1. amorphous HfO2 with 6.7 OH per nm², reaction O-H* + Hf(MeCp)2Me(OMe) → O-Hf(MeCp)2Me* + MeOH (Hf(MeCp)2Me(OMe) = methoxo(methyl)bis(methylcyclopentadienyl)hafnium) at a full inhibitor layer of trimethoxy(propyl)silane (bound by Si(nPr)(OMe)3 + H* → SiC5H13O2* + CH4O; 2.5 per nm²), less one molecule per cell,, 1.19 nm² cell, gas at 10 Pa: transition-state theory on r²SCAN+rVV10 (remark: not checked against measurements; from a constrained structure, not a true saddle; one patch of a glass that a learned potential made; the products lie above the transition state; the separated products may be too high; with estimated vibrations) log10 of the net rate per site in s⁻¹, ignoring competing reactions (150 °C) -12.2, log10 of the net rate per site in s⁻¹, ignoring competing reactions (250 °C) -10.1, log10 of the net rate per site in s⁻¹, ignoring competing reactions (350 °C) -9.0
2. gas-phase reaction TaH → Ta + H: a collision-limit estimate on r²SCAN-D4//PBE0-D3(BJ) (remark: not checked against measurements; spin-orbit coupling is treated only roughly; a ground state's spin is unsure) log10 of an upper bound on the high-pressure rate constant in s⁻¹ (200 °C) -12.5, log10 of an upper bound on the high-pressure rate constant in s⁻¹ (300 °C) -7.7, log10 of an upper bound on the high-pressure rate constant in s⁻¹ (400 °C) -4.3
3. Al(NMe2)3 adsorbed on Si(100)-(2×1), with one H on each dimer atom, undissociated, 0.85 molecules/nm²: RPBE-D3//r²SCAN+rVV10 (remark: not checked against measurements; counts from the monomer, though the vapour can be largely dimers; at best metastable, as a reacted form is lower in r2SCAN+rVV10) adsorption energy (negative if bound) -0.58 eV
4. clean RuAl(110) surface, Cl atom (bonded to Nb, and to Ru of the surface; one of 4 alike) of intact adsorbed NbCl5, surface coverage 1.00 nm⁻²: RPBE ΔSCF on r²SCAN+rVV10 geometries (remark: not checked against measurements; at best metastable, as a reacted form is lower) core-level Cl 2p3/2 binding-energy shift (relative to Cl bonded to Nb in gaseous NbCl5, 2.27 Å from its heavy neighbour, after adding the adsorbate-free surface's work function) -2.80 eV
5. GaAs, arsenic-site vacancy, charge +1, atom: Ga with 3 As at 2.50 to 2.60 Å and 1 Ga at 3.01 Å, 2.0 Å from the defect: r2SCAN (remark: the vacancy's electrons may be shared out unevenly) Bader charge of Ga (ground state) 0.43 e, change in the Bader charge of Ga (from the perfect crystal) -0.24 e
6. 1 ML pseudomorphic Pt/Ir(111): r²SCAN+rVV10 (remark: the added element's arrangement is assumed) work function 5.6 eV
7. TiN (space group #225), Cl at a vacancy trap on the Ti sublattice, Cl coordinated by 6 N and 4 Ti: PBEsol on rescaled r²SCAN geometries (remark: not checked against measurements; the small cell strains the interstitial, raising its energy) binding energy of interstitial Cl to the vacancy (positive if they attract, without zero-point energy) 2.68 eV, binding energy of interstitial Cl to the vacancy (positive if they attract, with zero-point energy from r2SCAN) 2.68 eV
8. gaseous SiH3(OSiMe3), name: (trimethylsiloxy)silane: ωB97M-V//ωB97X-D3(BJ) C 2p share of the orbital emptied by vertical ionization 46 %, O 2p share of the orbital emptied by vertical ionization 28 %, H 1s share of the orbital emptied by vertical ionization 14 %, Si 3p share of the orbital emptied by vertical ionization 7 %, root-mean-square radius of the orbital emptied by vertical ionization 2.1 Å
9. F-43m InAs with [Zn_In] = 1.1×10²¹ cm⁻³ (6.25% of In sites), periodic dopant array, charge state q = 0, cell fixed to the undoped r2SCAN+rVV10 lattice, no SOC: LAK on r²SCAN geometries (remark: not checked against measurements) Fermi level below the valence band edge (undoped host with as many holes in jellium) 0.271 eV
10. Ge–H bond cleavage in the germanium cluster model GeH(GeH3)2-H by OH⁻ in aqueous solution, extra explicit waters: 2, etchant: 1 M, mechanism: direct (no adduct), path: alternative to the lowest found: ωB97M-V/SMD//B3LYP-D4 (remark: this method missed its lab check; ωB97M-V's barriers for Ge and SiGe are far above those from measured etch rates) Gibbs energy barrier at 25 °C (largest rise from the reactants or any minimum reached first) 122.9 kJ/mol
11. F on the N site at the 180° domain boundary on the (10-10) plane in wurtzite GaN, inversion boundary IDB* with zigzag structure, defect with q = +2, periodic wall area 99 Å² per defect, wall moved without bending: PBEsol on r²SCAN+rVV10 geometries (remark: not checked against measurements; uncorrected for its images' field, which can attract the wall) barrier for the wall to step through the defect (easier direction) 2.680 eV, barrier for the wall to step through the defect (harder direction) 3.235 eV, highest overall climb for the wall to pass the defect (easier direction) 3.661 eV, highest overall climb for the wall to pass the defect (harder direction) 3.701 eV
12. M-phase (P21/c) ZrO2 (100) film with 6 layers of metal ions and vacuum on both sides, H2O adsorbed on both faces, 3 per 28 Å² on each: LDA on r²SCAN+rVV10 geometries (remark: not checked against measurements) energy relative to the bulk monoclinic (P21/c) phase and free H2O at 0 K -268.2 meV per cation
13. molybdenite (MoS2) (space group #194), lanthanum-on-molybdenum substitution: r²SCAN+rVV10 with HSE06 band edges (remark: the carriers may be the host's own; not converged with the cell's size; this method missed its lab check on levels) zero phonon line (electron capture at charge 0) 1.06 eV, relaxation energy (electron capture at charge 0) 0.02 eV, emission width at 300 K (electron capture at charge 0) 0.07 eV
14. the reaction Al(C2H5)Cl* → Al(C2H5)* + Cl* on Al-terminated Al3Ta(110): r²SCAN+rVV10//rev-vdW-DF2 (remark: this method puts whole depositions too far uphill) reaction energy (each species adsorbed separately) 0.53 eV
15. aqueous half-reaction [WO(OH)4(H2O)]⁻ + H⁺ + e⁻ ⇌ [W(OH)5(H2O)]⁻: ωB97M-V/SMD//B3LYP-D4 with no outer waters (remark: this method missed its lab check; the method's mean absolute error on like measurements is 0.49 V) standard reduction potential vs SHE -1.21 V
16. amorphous SiO2 with 4.1 OH per nm², reaction O-H* + Ru(C6H6)(chd) → O-Ru(C6H6)(chd·H)* (Ru(C6H6)(chd) = (benzene)(1,3-cyclohexadiene)ruthenium) at a full inhibitor layer of bis(dimethylamino)dimethylsilane (bound by SiMe2(NMe2)2 + H* → SiC4H12N* + C2H7N; 2.1 per nm²), less one molecule per cell,, 1.45 nm² cell: rev-vdW-DF2//r²SCAN+rVV10 (remark: not checked against measurements; one patch of a glass that a learned potential made; the reference layer relaxed to a lower form; the slab has a lower form) reaction energy (from the separated reactants to the adsorbed products) -0.12 eV
17. the reaction CH3C(N)NC(CH2)O* → CH3C(N)NC(CH)O* + H* on Cu(111): harmonic transition-state theory on RPBE//rev-vdW-DF2 log10 of the forward rate constant in s⁻¹ (200 °C) 0.2, log10 of the forward rate constant in s⁻¹ (300 °C) 2.5, log10 of the forward rate constant in s⁻¹ (400 °C) 4.1, log10 of the backward rate constant in s⁻¹ (300 °C, per site at unit coverages) 8.5
18. a-InZnO (In:Zn = 1:3), Zn atom (bonded to 4 O; 3.81 Å from the defect) at an O vacancy holding one H (charge +1; as H on metal; the missing O was bonded to 1 In and 3 Zn; nearest metals Zn at 1.9 Å, In at 2.1 Å, Zn at 2.3 Å, Zn at 2.8 Å and Zn at 3.2 Å): r2SCAN (remark: such values missed their lab check; a learned potential made the glass) quadrupole coupling C_Q of ⁶⁷Zn 51.0 MHz, field-gradient asymmetry η 0.18
19. the gas-phase dissociative ionization e⁻ + P(OH) → P + OH⁺ + 2 e⁻: r²SCAN-D4//ωB97X-D3(BJ) (remark: not checked against measurements) thermochemical threshold energy at 0 K 16.76 eV
20. lutetium-doped AlN, hexagonal BN-like polymorph with planarity enforced, 33.3% cation-site doping, in-plane cell vectors of the wurtzite phase's (0001) plane scaled by +1% biaxial strain, one special quasi-random Al32Lu16N48 cell: LDA (remark: the same calculation in HSE06 missed its lab check) calculated band gap (counting any defect levels) 1.2 eV
21. clean tungsten (110) surface, reaction HfCp2Me2 → Hf(C5H5)2Me* + Me* (HfCp2Me2 = bis(cyclopentadienyl)dimethylhafnium) at a full inhibitor layer of ethanol (bound by EtOH → C2H5O* + ½ H2; 6.7 per nm²), 10 Pa gas pressure, 1.48 nm² cell: transition-state theory on optB88-vdW//r²SCAN+rVV10 (remark: not checked against measurements; its electronic state is in doubt; the inhibitors move aside, over an unknown barrier; with estimated vibrations) log10 of the rate constant of the reaction from the adsorbed state in s⁻¹ (250 °C) -23.6
22. CCHCHCC adsorbed on Al/Sc-terminated Al3Sc(111): r²SCAN+rVV10//rev-vdW-DF2 (remark: the same calculation in rev-vdW-DF2 missed its lab check) formation energy (against CH4(g) and H2(g)) 7.68 eV
23. gas-phase dissociative electron attachment e⁻ + SnMe(OMe)3 → SnMe(OMe)2⁻ + OCH3: ωB97M-V//ωB97X-D3(BJ) (remark: not checked against measurements) thermochemical threshold energy at 0 K 0.80 eV
24. gaseous WF4Cl2⁺, doublet, cation of: dichlorotetrafluorotungsten: ωB97X-D3(BJ) shortest W-F distance (center to ligand) 1.796 Å, longest W-F distance (center to ligand) 1.810 Å, W-Cl distance (center to ligand) 2.358 Å, Cl-W-Cl angle 66 degrees, smallest Cl-W-F angle 91 degrees, largest Cl-W-F angle 157 degrees